phonons alone in r2SCAN, at 300 K gives CuGa$_2$ (space group Fm$\bar{3}$m, cubic) (spin-orbit: if heavy) an intrinsic (phonon-limited) resistivity ρ at 300 K of 6.17 μΩ-cm and an electron MFP at 300 K (r²SCAN, incl. SOC correction if any) of 13.4 nm.

r2SCAN+U predicts that the (11$\bar{1}$) surface of nickel(II) metavanadate (NiV$_2$O$_6$) (space group P2$_1$/c, monoclinic) has an ionization potential of 7.70 eV.

DFT (r2SCAN) predicts that SrPd$_3$Sb$_5$ (space group P6/mmm, hexagonal) (no spin) has a ρ$_{calc}$ of 7.28 g cm⁻³, an E$_{coh}$ of 3.34 eV/atom and a N(E$_F$) of 0.518 per eV per atom.

r2SCAN+rVV10 predicts that ordered Na$_{0.5}$Li$_{0.5}$Ca$_2$SbO (space group P$\bar{4}$m2, tetragonal) has a net magnetic moment μ of 0.00 μB per atom.

r2SCAN+rVV10 gives ordered Sn$_{0.2}$Ge$_{0.8}$Te (space group Cm, monoclinic) a K$_0$ of 36 GPa.

r2SCAN+rVV10 predicts that thallium indium selenide (TlInSe$_2$) (space group R$\bar{3}$m, rhombohedral) has a ρ$_{calc}$ of 7.42 g cm⁻³, an energy above the convex hull of competing phases of 16 meV/atom and an E$_{coh}$ of 3.25 eV/atom. As measured, TlInSe2 (tetragonal, I4/mcm) has a density of 7.18 g/cm³ (single crystal, 293 K).

DFT (r2SCAN) gives a (100)-oriented KAuS surface (space group Ccc2, orthorhombic) a specific surface energy of 0.24 J/m2.

DFT (r2SCAN) gives KInGe3Si2 (space group Cmc21) a volume per atom of 23.4 Å³/atom.

DFT (r2SCAN) predicts that Sr$_5$Ca$_4$MgTe$_{10}$ (space group R3m, rhombohedral) has a formation enthalpy of -1.85 eV/atom.

Boltzmann equation in r2SCAN gives PdGe2O6 (space group Pnnm) a coherence fraction κ$_C$/(κ$_P$ + κ$_C$) at 300 K from r2SCAN BTE calculations of 2.71 %, a r2SCAN Boltzmann-transport lattice thermal conductivity anisotropy (highest/lowest direction) at 300 K of 2.40, a r2SCAN BTE phonon thermal conductivity κ$_{ph}$ in the direction of poorest heat conduction at 300 K of 13.31 W/(m·K), a mean relative phonon linewidth at 300 K (BTE, r2SCAN) of 1.08 %, an orientation-averaged phonon thermal conductivity at 300 K from r²SCAN Boltzmann transport calculations of 20.17 W/(m·K) and a direction-averaged κ$_L$ (r2SCAN, 300 K, 20 nm grains) of 7.6 W/(m·K).

hybrid DFT (HSE06) gives GaSiPSe (space group R3m, rhombohedral) a calculated E$_g$^dir of 2.55 eV.

DFT (r2SCAN) predicts that LuCuO$_2$ (space group P6$_3$/mmc, hexagonal) has a max. principal κ$_L$ (300 K, BTE, r2SCAN) of 23.91 W/(m·K).